Calculated properties

r2SCAN+rVV10 run on α-quartz SiO2(10-10) with 7.6 vicinal silanols per nm², etch step (*O)3Si(OH) + HF(g) + HF(g) → (*O)2SiF(OH) + *OH + HF(g) (HF breaking the Si-O back bond, with a second HF as the proton's relay), 1.31 nm² cell (remark: not checked against measurements; a better way to the gas may need less) finished: desorption energy of the gaseous product = 0.81 eV